Computed values

Ru₂Ir₃B₃ in P3m1, #156 / DFT (r2SCAN) / atomic volume 11 A^3/atom
ordered Zr₀.₅Ti₀.₅NiGe in P4̄m2, #115 / DFT (r2SCAN) / net spin moment 0.0 μB/atom
BaGa₄Se₇ in Pc, #7 / r²SCAN+rVV10 / smallest splitting between the lowest and next conduction bands near the conduction band minimum 0.24 eV / lightest principal electron mass 0.15 m_0 / electron effective mass in the heaviest direction 0.37 m_0 / energy separation between the CBM and the opposite-spin conduction band edge 0.00 eV / CB to CB+1 separation ΔE at the CBM k-point 0.30 eV / minimum splitting between the top two valence bands near the VBM 0.00 eV
CuAl2PN4 in I-4, (112) surface / DFT (r2SCAN) (remark: may be polar) / surface energy 2.6 J m-2